Calculated properties

Task: estimate the r2SCAN result for Mn2CoPd9 in P4/mmm.
Answer: enthalpy of formation -0.24 eV/atom

Task: estimate the r2SCAN result for tetragonal intermetallic MnPt6Zn in P4/mmm.
Answer: intraband plasma frequency 5.68 eV, root-mean-square Fermi velocity 4.98 ×10⁵ m/s, figure of merit ρ_0λ 8.34 ×10⁻¹⁶ Ω m², minimum unscreened plasma frequency 5.68 eV, maximum Drude plasma frequency 5.69 eV and best-axis ρλ 8.33 ×10⁻¹⁶ Ω m²